DFT results

1. Cd3 Hg2 Te5(100) surface (space group Imm2), 9.2 Å film: DFT (r2SCAN) ionization energy 5.4 eV
2. Ag1 Br6 Cs2 Cu1(100) surface (space group I4/mmm), 7.4 Å film: DFT (r2SCAN) ionization energy 6.5 eV
3. Cd1 Hg2 S3(100) surface (space group I4̄m2), 4.1 Å film: DFT (r2SCAN) ionization energy 5.9 eV
4. Cd1 Te3 Zn2(100) surface (space group Cmc2₁), 19.7 Å film: r2SCAN+rVV10 ionization energy 5.5 eV
5. Br2 I2 In2 Sn1(110) surface (space group C2/m), 12.4 Å film: hybrid DFT (HSE06) ionization energy 5.9 eV
6. Br1 Tl1 (space group Cmcm), 2D sheet, 1 layer: TM ionization energy 5.3 eV
7. Cl2 Cs2 F4 Rh1(100) surface (space group I4/mmm), 13.8 Å film: r2SCAN+D3(BJ)-ATM ionization energy 6.6 eV
8. Ag1 N1 O3(001) surface (space group P2₁2₁2), 20.4 Å film: r2SCAN+SOC ionization energy 6.6 eV
9. As1 Co1 O4(110) surface (space group Imma), 6.0 Å film: DFT (PBEsol) ionization energy 6.0 eV
10. Se4 Sr5 Te1(001) surface (space group I4/m), 9.4 Å film: DFT (PBEsol) ionization energy 4.5 eV
11. Hg1 K1 S1(001) surface (space group C2/m), 7.1 Å film: DFT (PBEsol) ionization energy 3.1 eV
12. B2 C8 Cu1 N8, neutral missing carbon atom (v_C) (site 1 of 3) in a sheet, 19-atom cell: hybrid DFT (HSE06) (remark: doubtful) ionization energy 9.2 eV
13. Ag2 Cl6 Hf1 (space group P3̄1m), 2D sheet, 3 layers: mTASK (remark: doubtful: the cell may not be fully relaxed) ionization energy 7.0 eV
14. Pb1 Se1 Sn4 Te4(100) surface (space group I4/mmm), 4.4 Å film: rev-vdW-DF2 ionization energy 4.7 eV
15. Ac2S2Te (space group P-3m1), (10-11) surface, 11.1 Å film: DFT (r2SCAN) ionization energy 2.9 eV
16. tetragonal Ag₂CdI₄(101) surface (space group I4̄2m), 11.3 Å film: DFT-LDA ionization energy 6.2 eV
17. O4 Rh1 Ta1(001) surface (space group P2/c), 7.7 Å film: r2SCAN+rVV10 ionization energy 6.0 eV
18. Cl2 Cs1 Cu2 I1(100) surface (space group P2₁/m), 14.1 Å film: DFT (r2SCAN) ionization energy 4.6 eV
19. O6 Pt1 Sr1 Te1(112̄0) surface (space group P312), 5.2 Å film: TM ionization energy 6.0 eV
20. Cd1 Se4 Te1 Zn4(100) surface (space group Imm2), 8.2 Å film: HSEsol ionization energy 6.0 eV
21. Bi2 O6 Zn1(112̄0) surface (space group P3̄1m), 8.2 Å film: DFT (PBEsol) ionization energy 7.7 eV
22. Bi1 Se2 (space group C2/m), 2D sheet, 3 layers: HSE06+D3 ionization energy 5.2 eV
23. Bi2 Sn1 Zn1(110) surface (space group I4̄2d), 9.1 Å film: hybrid DFT (HSE06) ionization energy 4.4 eV
24. Hf1 S2 Se2 Ti1 (space group Pm), 2D sheet, 2 layers: DFT (r2SCAN) ionization energy 5.8 eV
25. Br1 N3 Pb1(010) surface (space group Pnma), 6.3 Å film: DFT (PBEsol) ionization energy 5.9 eV
26. Cs1 Na1 Te1(100) surface (space group P4/nmm), 13.1 Å film: DFT (PBEsol) ionization energy 3.8 eV
27. Ge3 Se1 Te2(112̄0) surface (space group P3m1), 4.1 Å film: BEEF-vdW ionization energy 5.1 eV
28. YScN2 (space group I41/amd), (001) surface, 9.3 Å film: hybrid DFT (HSE06) ionization energy 3.7 eV
29. Cd1 Hg4 S2 Se3(100) surface (space group I4̄m2), 8.5 Å film: hybrid DFT (HSE06) ionization energy 5.9 eV
30. Bi1 Li1 Sr1(100) surface (space group P4/nmm), 4.8 Å film: PBEsol+D3(BJ) ionization energy 3.0 eV
31. AlB2N2P (space group I-4m2), (100) surface, 7.4 Å film: r2SCAN+D3(BJ)-ATM ionization energy 4.4 eV
32. K2MgGeSe4, (100) film, about 12 Å thick (on the ordered crystal's own axes): DFT (r2SCAN) ionization energy 6.0 eV